Task: estimate the vdW-DF2 result for V_{Ni}⁰ in rock-salt NiO (O-rich environment, 32 atoms per supercell) (remark: doubtful: it includes the strain energy of another functional's geometry).
Answer: ΔEf -4.9 eV

Task: estimate the MACE-MPA-0+D3(BJ) (machine-learned potential) result for V_{Al}⁰ (site 2 of 3) in InGa₂Al₃N₆ (space group Pm, #6) (supercell size: 24 atoms, reference: pure elements).
Answer: ΔEf 9.3 eV

Q: What does r²SCAN+rVV10 give for Oᵢ⁰ in IrO₂ (space group P4₂/mnm, #136) (Ir-rich environment, 24 atoms per supercell) (remark: doubtful: it includes the strain energy of another functional's geometry)?
A: The ΔEf is 4.6 eV.

Q: What does PET-OMat-S (machine-learned potential) give for Siᵢ⁰ in GeSi₅ (space group P3m1, #156) (Ge-rich environment, 24 atoms per supercell)?
A: The ΔEf is 3.6 eV.